First-principles data

crystal; symmetry; theory; remark; enthalpy of formation [eV atom⁻¹]; experiment
ZnPtSb; F-43m; HSE06; -; -0.56; -
TaVCrRu; P4mm; RPA@r²SCAN; -; -0.27; -
AgLiIn2Se4; I-4; SCAN; doubtful: it includes the strain energy of another functional's geometry; -0.74; -
Sr2AuSb; P4/mmm; vdW-DF3-opt2; -; -0.92; -
InGa3AsBi3; Amm2; LAK; doubtful: it includes the strain energy of another functional's geometry; -0.12; -
CaGaSi; Imma; PET-OMAD-S (machine-learned potential); -; -0.41; -
Na2LiGaI4; I4/mmm; LDA; -; -1.28; -
Tl3In2P3S3; Pmm2; r²SCAN; -; -0.19; -
Sn2Sb2Te5; Cm; r²SCAN; -; -0.15; -
Al8Si; I4/mmm; PET-MAD-S 1.6 (machine-learned potential); -; 0.07; -
Ag2Ga2TeS3; C2; HSE06; -; -0.56; -
ScZr4Ga; Cmmm; r²SCAN; -; -0.20; -
CaCu2SiTe4; I-42m; r²SCAN; -; -0.47; -
KAlO2; C2; PBEsol; -; -2.43; KAlO2 (Pbca): formation enthalpy = -1141 kJ/mol (298 K)
Ta2VGeSi5; C2; LDA; doubtful: it includes the strain energy of another functional's geometry; -0.49; -
MgHfIrGa; F-43m; RPA@r²SCAN; -; -0.57; -
Ba2RuRhSn2; P-4m2; HSE06; -; -0.56; -
Ti4V2C3; P31m; mBEEF; -; -0.59; -
Nb4AuC2S; P-6m2; MACE-MPA-0 (machine-learned potential); -; -0.62; -
GaAlS3; Cc; PBEsol; -; -0.88; -
TiHfSSe3; P3m1; LDA; doubtful: it includes the strain energy of another functional's geometry; -1.37; -
Sr4SbPBr2; I-4m2; LDA; -; -1.67; -
Pd3PtS8; P-3m1; HSE06+D3(BJ); doubtful: it includes the strain energy of another functional's geometry; -0.34; -
BeTe; P4_2/mnm; PBEsol; -; -0.28; -